First-principles data

Calculations on the loss of one H atom from adsorbed CH3CHO to the Mo(110) surface, leaving CH3CO* and H* with harmonic transition-state theory on RPBE//rev-vdW-DF2 yield a log10 of the forward rate constant in s⁻¹ (200 °C) of 11.1, a log10 of the forward rate constant in s⁻¹ (300 °C) of 11.5, a log10 of the forward rate constant in s⁻¹ (400 °C) of 11.8, a log10 of the backward rate constant in s⁻¹ (300 °C, per site at unit coverages) of 5.8 and a log10 of the reaction probability per collision from the gas (300 °C) of 0.0. With harmonic transition-state theory on r2SCAN+rVV10//rev-vdW-DF2, we obtain for the decomposition step of surface-bound cyclic CCCH2CH2CCHCH2CH2 to cyclic CCCH2CH2CCCH2CH2 plus adsorbed H on Ir(211) (remark: the same calculation in rev-vdW-DF2 missed its lab check on barriers; a much lower path may exist) a log10 of the forward rate constant in s⁻¹ (200 °C) of 0.4, a log10 of the forward rate constant in s⁻¹ (300 °C) of 2.8, a log10 of the forward rate constant in s⁻¹ (400 °C) of 4.5 and a log10 of the backward rate constant in s⁻¹ (300 °C, per site at unit coverages) of 0.7. With harmonic transition-state theory on rev-vdW-DF2, we obtain for the loss of one H atom from adsorbed CH3CH2CHC to the Al/Rh-terminated RhAl(110) surface, leaving CH3CHCHC* and H* (remark: this method missed its lab check on barriers) a log10 of the forward rate constant in s⁻¹ (200 °C) of 5.3, a log10 of the forward rate constant in s⁻¹ (300 °C) of 6.6, a log10 of the forward rate constant in s⁻¹ (400 °C) of 7.5 and a log10 of the backward rate constant in s⁻¹ (300 °C, per site at unit coverages) of 7.3. Calculations on the loss of one H atom from adsorbed Ru(OH) to the Ru(10-11) surface, leaving RuO* and H* with harmonic transition-state theory on optB88-vdW//rev-vdW-DF2 (remark: the same calculation in rev-vdW-DF2 missed its lab check on barriers; a much lower path may exist) yield a log10 of the forward rate constant in s⁻¹ (200 °C) of -1.0, a log10 of the forward rate constant in s⁻¹ (300 °C) of 1.2, a log10 of the forward rate constant in s⁻¹ (400 °C) of 2.8 and a log10 of the backward rate constant in s⁻¹ (300 °C, per site at unit coverages) of 1.6. Calculations on the bond-breaking step BH3* → BH2* + H* on chlorine-precovered rhodium (111), 4.0 Cl nm⁻² (lateral cell area: 1.01 nm²) with harmonic transition-state theory on rev-vdW-DF2 (remark: this method missed its lab check on clean surfaces' barriers) yield a log10 of the forward rate constant in s⁻¹ (200 °C) of 12.4, a log10 of the forward rate constant in s⁻¹ (300 °C) of 12.6, a log10 of the forward rate constant in s⁻¹ (400 °C) of 12.8 and a log10 of the backward rate constant in s⁻¹ (300 °C, per site at unit coverages) of 11.9. Calculations on the reaction Si3H8* → SiH3SiH2* + SiH3* on Mo/Si-terminated tetragonal MoSi2(110) with harmonic transition-state theory on r2SCAN+rVV10//rev-vdW-DF2 (remark: the same calculation in rev-vdW-DF2 missed its lab check on barriers; an adsorbate has partly split; it probably has a faster way to split) yield a log10 of the forward rate constant in s⁻¹ (200 °C) of 10.9, a log10 of the forward rate constant in s⁻¹ (300 °C) of 11.1, a log10 of the forward rate constant in s⁻¹ (400 °C) of 11.3 and a log10 of the backward rate constant in s⁻¹ (300 °C, per site at unit coverages) of 10.4. With harmonic transition-state theory on rev-vdW-DF2, we obtain for the Al(C2H5)2* + TiBr4* → Al(C2H5)2Br* + TiBr3* step on the (110) surface of Al3Ti with Al termination (remark: this method missed its lab check on barriers; the program warned about an electronic state; a reactant or product has no intact minimum) a log10 of the forward rate constant in s⁻¹ (200 °C, per site at unit coverages) of 8.6, a log10 of the forward rate constant in s⁻¹ (300 °C, per site at unit coverages) of 9.2 and a log10 of the forward rate constant in s⁻¹ (400 °C, per site at unit coverages) of 9.7. With harmonic transition-state theory on r2SCAN+rVV10//rev-vdW-DF2, we obtain for the reaction CH2OH* → HCHO* + H* on Al/Ni-terminated NiAl(110) (remark: the same calculation in rev-vdW-DF2 missed its lab check on barriers) a log10 of the forward rate constant in s⁻¹ (200 °C) of 8.9, a log10 of the forward rate constant in s⁻¹ (300 °C) of 9.6, a log10 of the forward rate constant in s⁻¹ (400 °C) of 10.1 and a log10 of the backward rate constant in s⁻¹ (300 °C, per site at unit coverages) of 4.2.